Computed values

optB86b-vdW on r²SCAN geometries predicts that V in solid solution in cubic rhodium aluminide [Pm-3m, no. 221] (element-rich limits at μi = μi(pure element) or where a vacancy formation energy reaches zero, other compounds neglected) (remark: the same calculation in r2SCAN missed its lab check) has a Q (V_Al mechanism, equilibrium, Rh-rich, from the most stable site) of 2.68 eV and an equilibrium activation energy for diffusion by the Al vacancy mechanism, relative to its most stable site (Al-rich limit) of 5.73 eV.

PBEsol on r²SCAN geometries predicts that dissolved K in CuAl2 [I4/mcm] (rich limits set by the pure elements or spontaneous vacancies, ignoring other compounds) (remark: the same calculation in r2SCAN missed its lab check) has a Q (V_Al mechanism, equilibrium, Cu-rich, from the most stable site) of 1.82 eV and an equilibrium activation energy for diffusion by the Al vacancy mechanism, relative to its most stable site (Al-rich limit) of 2.08 eV.